DFT results

Q: What does hybrid DFT (HSE06) give for a neutral H interstitial in WMo2AlN4 (space group P3m1) (32-atom cell, from the pure elements) (remark: doubtful: it includes the strain energy of another functional's geometry)?
A: The formation enthalpy is -0.7 eV.

Task: estimate the PET-OMat-S (machine-learned potential) result for a neutral vacant nitrogen site (4-fold site) in NNi₃Pd (space group Cm) (30-atom supercell, referenced to the pure elements).
Answer: formation enthalpy 0.1 eV

Q: What does hybrid DFT (HSE06) give for a neutral C interstitial in W3MoCu2Al10 (space group P4/mmm) (32-atom cell, from the pure elements) (remark: doubtful: it includes the strain energy of another functional's geometry)?
A: The formation enthalpy is 1.3 eV.

Task: estimate the hybrid DFT (HSE06) result for a neutral vacant nitrogen site (site 4 of 5) in ordered In₀.₄Al₀.₆N (space group R3m) (40-atom supercell, referenced to the pure elements) (remark: doubtful: it includes the strain energy of another functional's geometry).
Answer: formation enthalpy 4.3 eV

Task: estimate the optB86b-vdW result for a neutral vacant germanium site in Ge₂Si (space group I4₁/amd) (30-atom supercell, Ge-rich conditions) (remark: doubtful: it includes the strain energy of another functional's geometry).
Answer: formation enthalpy 2.9 eV

Q: What does r2SCAN+D3(BJ) give for a neutral vacant selenium site (next to 2 Al and 1 As) in AlAsSe₃ (space group C2/m) (30-atom supercell, referenced to the pure elements)?
A: The formation enthalpy is 2.1 eV.

Q: What does DFT (PBEsol) give for a neutral arsenic-on-copper antisite (12-fold site) in As₂CaCu₆ (space group P4/mmm) (36-atom supercell, referenced to the pure elements)?
A: The formation enthalpy is -0.3 eV.

Task: estimate the r2SCAN+D3(BJ) result for a neutral vacant platinum site (site 2 of 2) in HfPt₃Se₈ (space group P3̄m1) (36-atom supercell, referenced to the pure elements).
Answer: formation enthalpy 3.5 eV

Task: estimate the DFT (r2SCAN) result for a neutral zinc-on-germanium antisite in Al₃Ca₃Ge₂Zn (space group P6̄2m) (27-atom supercell, referenced to the pure elements).
Answer: formation enthalpy 1.0 eV

Q: What does DFT (r2SCAN) give for a neutral vacant zirconium site in Ge₂Ni₃Zr (space group P6₃/mmc) (36-atom supercell, referenced to the pure elements)?
A: The formation enthalpy is 3.5 eV.

Q: What does DFT (PBEsol) give for the neutral aluminum self-interstitial in ordered In₀.₂Al₀.₈Sb (space group I4̄m2) (30-atom supercell, referenced to the pure elements)?
A: The formation enthalpy is 2.0 eV.

Q: What does r2SCAN+SOC give for a neutral vacant calcium site in AsCaFRh (space group P4/nmm) (32-atom supercell, referenced to the pure elements) (remark: doubtful: it includes the strain energy of another functional's geometry)?
A: The formation enthalpy is 2.9 eV.